Simulation summary

## clean (0001) surface of α-quartz SiO2, reconstructed into siloxane bridges, C atom (bonded to 3 H and Al; one of 2 alike) of intact adsorbed AlMe2(OiPr), coverage 0.70 per nm²
r²SCAN ΔSCF on r²SCAN+rVV10 geometries results
remark: its lab check passed, but had no case like this
C 1s core-level binding energy (CLBE, from the surface's pre-adsorption vacuum level, aligned to one measured peak): 289.02 eV

## HfO2(001) (monoclinic, clean surface), C atom (bonded to 3 H and C; one of 2 alike) of intact adsorbed iPrOH, coverage 0.95 per nm²
r²SCAN ΔSCF on r²SCAN+rVV10 geometries results
remark: its lab check passed, but had no case like this; the surface is metastable, as it has a lower form; at best metastable, as a reacted form is lower; a bond of the surface opens
C 1s core-level binding energy (CLBE, from the surface's pre-adsorption vacuum level, aligned to one measured peak): 290.66 eV